Q: What does PET-OMat-S (machine-learned potential) give for L12 LaPd₃ in Pm3̄m?
A: The modulus of rigidity (Hill average) is 45.07 GPa, the E_VRH is 118.6 GPa, the C11 is 161.4 GPa, the C12 is 79.84 GPa and the C44 is 48.16 GPa.

Task: estimate the MACE-MPA-0 (machine-learned potential) result for TaNb₄As₅ in C2/m.
Answer: modulus of rigidity (Hill average) 46.60 GPa, E_VRH 125.2 GPa, polycrystalline Poisson's ratio ν (Hill average) 0.344, polycrystalline P-wave velocity 4.818 km s⁻¹, S-wave velocity of the polycrystalline material 2.350 km s⁻¹ and Debye temperature from elastic constants 298.6 K